Compound & Space group & System & Functional & Remark & Result \\
\hline
4H-silicon carbide & No. 186 & Co at an interstitial site & DD-RSH-CAM & a lower state may be missing; this method missed its lab check on levels & zero phonon line (electron capture at charge +2) 2.70 eV; relaxation energy (electron capture at charge +2) 0.42 eV; mean phonon energy (electron capture at charge +2) 91 meV; lower bound on the Huang Rhys factor (electron capture at charge +2) 4.6; classical barrier to nonradiative capture (electron capture at charge +2) 3.06 eV; emission peak if radiative (electron capture at charge +2) 2.27 eV \\
zincblende boron nitride & - & Ru-for-B substitution & DD-RSH-CAM & - & zero phonon line (hole capture at charge 0) 3.72 eV; relaxation energy (hole capture at charge 0) 0.64 eV; mean phonon energy (hole capture at charge 0) 117 meV; lower bound on the Huang Rhys factor (hole capture at charge 0) 5.5; classical barrier to nonradiative capture (hole capture at charge 0) 3.70 eV; emission peak if radiative (hole capture at charge 0) 3.08 eV \\
molybdenite (molybdenum disulfide) & No. 194 & C at an interstitial site & DD-RSH-CAM & a lower state may be missing; this method missed its lab check on levels & zero phonon line (hole capture at charge -1) 0.74 eV; relaxation energy (hole capture at charge -1) 0.54 eV; mean phonon energy (hole capture at charge -1) 26 meV; lower bound on the Huang Rhys factor (hole capture at charge -1) 20.5; classical barrier to nonradiative capture (hole capture at charge -1) 0.02 eV \\